First-principles data

Compound  Case  Method  Remark  ⁸⁷Sr quadrupolar coupling constant CQ [MHz]  ∫(ρ↑ − ρ↓) dV over the atom's Voronoi cell [electrons]
tetragonal strontium titanium trioxide  Sr monovacancy (VSr), charge -1, spin 1/2, about C1 symmetry, nucleus: Sr with 12 O at 2.63 to 2.88 Å, 2.78 Å from the atom with the most spin  DD-PBE0 on HSE06 geometries  this charge is never the stable one; some of the distortion may be the host's own  4.91  -0.003